Simulation summary

At the LDA level, zb-Al0.75Sc0.25N:Ti with Ti on 12.5% of cation sites and compensating cation vacancies on 4.17% (fully relaxed Al28Sc12Ti6N48 supercell, one special quasi-random structure) (remark: not checked against measurements) shows a relative energy with respect to the wurtzite phase of 126.2 meV per formula unit.
According to transition-state theory on optB88-vdW//r²SCAN+rVV10, MoCl5 adsorbed on a full inhibitor layer of acetylacetone (enol) (bound by Hacac + OH* → C5H7O2* + H2O; 3.6 per nm²) on amorphous Al2O3 with 7.2×10¹⁴ OH/cm² (1.11 nm² supercell) (remark: not checked against measurements; one patch of a glass that a learned potential made; the adsorbed precursor is ionized, so this holds only at about one per cell; the slab has a lower form; with estimated vibrations) has a kB T² d ln k_des/dT for molecular desorption at 400 °C of 0.92 eV, a log10 k_des (k_des in s⁻¹) for desorption of the intact molecule at 250 °C of 7.6, a log10 k_des (k_des in s⁻¹) for desorption of the intact molecule at 400 °C of 9.7 and a log10 k_des (k_des in s⁻¹) for desorption of the intact molecule at 550 °C of 10.9.
According to TASK, C-site Si near the boundary between SiO2 and polar-face 4H-SiC (SiO2 on C-face 4H-SiC(000-1), interface 2, 3.0 Å deep in the 4H-SiC, site with 4 Si neighbours) (remark: one site in one model; includes a wider rearrangement of the stack; the same calculation in HSE06 missed its lab check) has an effective correlation energy U_eff at charge state +1 of 0.49 eV.
At the r²SCAN with HSE06 band edges level, Ce on C's site in C (space group Fd-3m) (remark: not checked against measurements) shows an upper limit of the stable charge-state range of 2 e and a lowest stable net charge of -1 e.